DFT results

| Formula | Symmetry | Case | Method | E_strained − E_unstrained [meV atom⁻¹] | Average in-plane stress (σxx + σyy)/2 (tensile > 0) [GPa] |
|---|---|---|---|---|---|
| tetragonal magnesium cadmium iron oxide Mg6CdFeO8 | P4/mmm, no. 123 | biaxially strained by +1% in the (001) plane | PET-OMat-S (machine-learned potential) | 1.541 | 2.321 |
| Ba2SrTi3O9 | Cmmm | +3% biaxial strain in the (001) plane, other dimensions held | DFT-PBEsol | 26.84 | 10.89 |